[optB86b-vdW] Nb₂K₂O₃Se₃ in R3m: theoretical bandgap energy = 0.00 eV
[PBEsol0] cubic TiSrO₃: theoretical bandgap energy = 3.86 eV; vs lab value: band gap = 3.25 eV (cubic perovskite)
[HSE06@PBE] Al₃Ga₃In₂N₈ in Pm, -1.5% biaxial strain in the (001) plane: theoretical bandgap energy = 2.21 eV
[GGA-PBEsol] MnBaSb₂ in I4/mmm, at 1 GPa: theoretical bandgap energy = 0.00 eV